Simulation summary

We ran HSE06 on Cd3MgSSe3 (R3m, #160) (under biaxial strain of -1% in the (0001) plane) and found that its atomic volume is 27 Å3/atom.

We ran SevenNet-l3i5 (machine-learned potential) on LiLaS2 (R-3m) and found that its atomic volume is 23 Å3/atom.

We ran AM05 on RhNiBaP2 (I-4m2, #119) and found that its atomic volume is 19 Å3/atom.

When K2RbH2F (I4/mmm, #139) (under biaxial strain of -0.75% in the (001) plane) is calculated with LAK, the atomic volume is 22 Å3/atom.